{"compound": "GaAl2BN4", "space_group": "Pm", "method": "GGA-PBEsol", "lowest ω_opt(Γ) (< 0 if imaginary) [cm^-1]": 189.8, "average electronic part of the relative permittivity": 5.101, "polarization-averaged long-wavelength refractive index": 2.259}
{"compound": "KLiSe", "space_group": "P-6m2", "method": "optPBE-vdW", "lowest ω_opt(Γ) (< 0 if imaginary) [cm^-1]": 104.9}
{"compound": "ScInS2", "space_group": "P63/mmc", "method": "MACE-MPA-0 (machine-learned potential)", "lowest ω_opt(Γ) (< 0 if imaginary) [cm^-1]": 33.38}
{"compound": "Y4SiGeS2", "space_group": "I-4m2", "method": "HSE", "lowest ω_opt(Γ) (< 0 if imaginary) [cm^-1]": 101.2}